At the HSE06's form, relaxed level, an O atom occupying a N lattice site (O(N)) in Al3GaN4 in I-42m shows a donor ionization energy EC − ED (hybrid DFT, relaxed geometry) of 0.17 eV, a defect acceptor level EA − EV (relaxed hybrid DFT) of 5.13 eV and a distance of the defect's deepest level from the nearer of the VBM and CBM (hybrid DFT, relaxed geometry) of 0.17 eV.